rock-salt ZrN [Fm-3m], (001) surface, 18.2 Å film
functional: PBE
remark: doubtful: it includes the strain energy of another functional's geometry
surface energy σ: 1.3 J m-2

orthorhombic yttrium scandium indium nitride (YScInN3) [Imm2], (010) surface, 7.1 Å thick
functional: PET-MAD-S 1.6 (machine-learned potential)
surface energy σ: 1.1 J m-2

InGaAlP3 [P3m1], (11-20) surface, 7.9 Å film
functional: LDA
remark: doubtful: it includes the strain energy of another functional's geometry
surface energy σ: 0.9 J m-2

trigonal Mg-Al compound MgAl2(11-20) surface [P-3m1], 5.9 Å thick
functional: LDA
surface energy σ: 0.9 J m-2